DFT results

With transition-state theory on rev-vdW-DF2//r2SCAN+rVV10 (no better than guessing on published processes), we obtain for the initial uptake of TaCl5 after the inhibitor (dimethylamino)trimethylsilane (100 Pa; a full layer wherever it stays) on bare Cu(111) versus amorphous SiO2 with 4.1 OH per nm² (precursor at 10 Pa) (remark: this method missed its lab check on sticking probabilities; first steps on ideal surfaces, not a film's selectivity; one patch of a glass that a learned potential made; the limits are for a further step that takes 1 s or no time; the slab has a lower form; this approach missed its lab check on selectivity) a lower bound on the uptake rate on Cu(111) relative to that on SiO$_{2}$ at 250 °C, as log10 of 9.9 and an orders of magnitude by which uptake on Cu(111) is faster than on SiO$_{2}$ at 250 °C, upper limit of 15.0.